(110)-oriented silicon passivated with one hydrogen atom on each topmost atom, ordered monolayer of the alkyne C20H38 (Si-H* + R-C≡CH → Si-CH=CHR*, R = octadecyl), 4.79 molecules/nm², 2 per cell | r2SCAN+rVV10 on rev-vdW-DF2 geometries (remark: not checked against measurements) | reaction energy per molecule (from the uncoated surface and the gas, negative if favourable): -3.56 eV
bare CoSi2(111), ending in a Si-Co-Si trilayer, ordered monolayer of the thiol C12H26S (R-SH → RS* + ½ H2, R = dodecyl), 4.1 molecules per nm², 2 per cell | optB88-vdW on rev-vdW-DF2 geometries (remark: not checked against measurements) | reaction energy per molecule (from the uncoated surface and the gas, negative if favourable): -2.58 eV
bare hexagonal La2O3(0001), ordered monolayer of the thiol C12H26S (R-SH → RS* + H*, R = dodecyl, H* on a surface anion), 3.74 molecules per nm², 2 per cell | optB88-vdW on rev-vdW-DF2 geometries (remark: not checked against measurements; includes a rearrangement of the surface) | reaction energy per molecule (from the uncoated surface and the gas, negative if favourable): -2.67 eV
bare (1-102)-oriented α-Al$_2$O$_3$ substrate, ordered monolayer of the phosphonic acid C12H27O3P (R-PO(OH)2 → RPO3H* + H*, R = dodecyl, H* on a surface anion), 2.74 molecules/nm², 2 per cell | BEEF-vdW on rev-vdW-DF2 geometries (remark: not checked against measurements; protons moved, so the layer isn't quite the equation's product) | reaction energy per molecule (from the uncoated surface and the gas, negative if favourable): -4.25 eV
bare (110)-oriented RuAl surface, ordered monolayer of the phosphonic acid C6H7O3P (R-PO(OH)2 → RPO3H* + ½ H2, R = phenyl), 3.19 molecules/nm², 2 per cell | BEEF-vdW on rev-vdW-DF2 geometries (remark: not checked against measurements; r2SCAN+rVV10's magnetism here may be an artefact; a ring has leant over, and binds through its carbons) | reaction energy per molecule (from the uncoated surface and the gas, negative if favourable): -1.50 eV
bare (10-10)-oriented AlN surface, ordered monolayer of the phosphonic acid C12H24F3O3P (R-PO(OH)2 → RPO3H* + H*, R = 12,12,12-trifluorododecyl, H* on a surface anion), 2.59 molecules/nm², 2 per cell | rev-vdW-DF2 (remark: not checked against measurements; protons moved, so the layer isn't quite the equation's product) | reaction energy per molecule (from the uncoated surface and the gas, negative if favourable): -7.26 eV | reaction energy per area (from the uncoated surface and the gas, negative if favourable): -18.8 eV/nm²
clean Ag(111), ordered monolayer of the amine C12H27N (R-NH2 → RNH2*, R = dodecyl), 3.97 molecules/nm², 2 per cell | rev-vdW-DF2 (remark: not checked against measurements) | reaction energy per molecule (from the uncoated surface and the gas, negative if favourable): -1.40 eV | reaction energy per area (from the uncoated surface and the gas, negative if favourable): -5.6 eV/nm² | work function of the uncoated surface: 4.80 eV
bare (101)-oriented anatase TiO$_2$ substrate, ordered monolayer of the thiol C6H5F9S (R-SH → RS* + H*, R = 1H,1H,2H,2H-perfluorohexyl, H* on a surface anion), 2.07 molecules/nm², 2 per cell | r2SCAN+rVV10 on rev-vdW-DF2 geometries (remark: not checked against measurements; protons moved, so the layer isn't quite the equation's product) | reaction energy per molecule (from the uncoated surface and the gas, negative if favourable): -1.42 eV
bare Ir(111), ordered monolayer of the carboxylic acid C3H6O2 (R-COOH → RCOO* + ½ H2, R = ethyl), 4.49 molecules per nm², 2 per cell | optB88-vdW on rev-vdW-DF2 geometries (remark: not checked against measurements; a thicker slab probably binds a little more strongly) | reaction energy per molecule (from the uncoated surface and the gas, negative if favourable): -1.11 eV
bare Rh(111), ordered monolayer of the carboxylic acid C7H6O2 (R-COOH → RCOO* + ½ H2, R = phenyl), 4.02 molecules per nm², 2 per cell | rev-vdW-DF2 (remark: not checked against measurements) | reaction energy per molecule (from the uncoated surface and the gas, negative if favourable): -1.20 eV | reaction energy per area (from the uncoated surface and the gas, negative if favourable): -4.8 eV/nm² | work function of the uncoated surface: 5.45 eV
bare tetragonal SrTiO3(001), SrO-ended, ordered monolayer of the sulfonic acid C6H6O3S (R-SO3H → RSO3* + H*, R = phenyl, H* on a surface anion), 4.95 molecules per nm², 3 per cell | r2SCAN+rVV10 on rev-vdW-DF2 geometries (remark: not checked against measurements; includes a rearrangement of the surface) | reaction energy per molecule (from the uncoated surface and the gas, negative if favourable): -2.97 eV
unpassivated (110) face of rutile-structured SnO$_2$, ordered monolayer of the sulfonic acid C6H6O3S (R-SO3H → RSO3* + H*, R = phenyl, H* on a surface anion), 4.66 molecules/nm², 2 per cell | rev-vdW-DF2 (remark: not checked against measurements; sensitive to the slab's thickness; not every molecule is bonded to the surface) | reaction energy per molecule (from the uncoated surface and the gas, negative if favourable): -2.20 eV | reaction energy per area (from the uncoated surface and the gas, negative if favourable): -10.3 eV/nm²
clean Al(111), ordered monolayer of the phosphonic acid C10H6F17O3P (R-PO(OH)2 → RPO3H* + ½ H2, R = 1H,1H,2H,2H-perfluorodecyl), 2.9 molecules/nm², 1 per cell | optB88-vdW on rev-vdW-DF2 geometries (remark: not checked against measurements; a thicker slab binds a little more weakly) | reaction energy per molecule (from the uncoated surface and the gas, negative if favourable): -3.81 eV
bare (10-10)-oriented GaN surface, ordered monolayer of the carboxylic acid C5H10O2 (R-COOH → RCOO* + H*, R = butyl, H* on a surface anion), 4.06 molecules/nm², 2 per cell | rev-vdW-DF2 (remark: not checked against measurements) | reaction energy per molecule (from the uncoated surface and the gas, negative if favourable): -3.37 eV | reaction energy per area (from the uncoated surface and the gas, negative if favourable): -13.7 eV/nm²
clean Pt(111), ordered monolayer of the carboxylic acid C9H18O2 (R-COOH → RCOO* + ½ H2, R = octyl), 4.28 molecules/nm², 2 per cell | BEEF-vdW on rev-vdW-DF2 geometries (remark: not checked against measurements) | reaction energy per molecule (from the uncoated surface and the gas, negative if favourable): -0.45 eV | work function of the uncoated surface: 5.92 eV
clean Cu(100), ordered monolayer of the carboxylic acid C7H5F9O2 (R-COOH → RCOO* + ½ H2, R = 1H,1H,2H,2H-perfluorohexyl), 2.25 molecules/nm², 1 per cell | optB88-vdW on rev-vdW-DF2 geometries (remark: not checked against measurements) | reaction energy per molecule (from the uncoated surface and the gas, negative if favourable): -1.64 eV
bare Au(111), ordered monolayer of the phosphonic acid C7H9O3P (R-PO(OH)2 → RPO3H* + ½ H2, R = benzyl), 3.92 molecules per nm², 2 per cell | r2SCAN+rVV10 on rev-vdW-DF2 geometries (remark: not checked against measurements; without the herringbone reconstruction) | reaction energy per molecule (from the uncoated surface and the gas, negative if favourable): -0.91 eV | work function of the uncoated surface: 5.30 eV
clean (001) surface of monoclinic HfO$_2$, ordered monolayer of the carboxylic acid C7H5F9O2 (R-COOH → RCOO* + H*, R = 1H,1H,2H,2H-perfluorohexyl, H* on a surface anion), 1.9 molecules/nm², 1 per cell | optB88-vdW on rev-vdW-DF2 geometries (remark: not checked against measurements; the surface may rebuild to a lower form; includes a rearrangement of the surface) | reaction energy per molecule (from the uncoated surface and the gas, negative if favourable): -3.64 eV
clean (001) surface of monoclinic ZrO$_2$, ordered monolayer of the sulfonic acid C8H18O3S (R-SO3H → RSO3* + H*, R = octyl, H* on a surface anion), 2.48 molecules/nm², 2 per cell | rev-vdW-DF2 (remark: not checked against measurements; the surface may rebuild to a lower form; includes a rearrangement of the surface) | reaction energy per molecule (from the uncoated surface and the gas, negative if favourable): -3.34 eV | reaction energy per area (from the uncoated surface and the gas, negative if favourable): -8.3 eV/nm²
bare (110)-oriented RuO$_2$ surface, ordered monolayer of the thiol C12H26S (R-SH → RS* + H*, R = dodecyl, H* on a surface anion), 2.55 molecules/nm², 1 per cell | BEEF-vdW on rev-vdW-DF2 geometries (remark: not checked against measurements; r2SCAN+rVV10's magnetism here may be an artefact; without spin, though the layer may be magnetic) | reaction energy per molecule (from the uncoated surface and the gas, negative if favourable): -2.53 eV
4H-SiC(0001), with one OH on each top Si atom, ordered monolayer of the aminosilane C10H16F9NSi (O-H* + R-SiMe2(NMe2) → O-SiMe2R* + HNMe2, R = 1H,1H,2H,2H-perfluorohexyl), 2.44 molecules/nm², 1 per cell | optB88-vdW on rev-vdW-DF2 geometries (remark: not checked against measurements; on the hexagonally stacked one of this polytype's two terraces) | reaction energy per molecule (from the uncoated surface and the gas, negative if favourable): -0.87 eV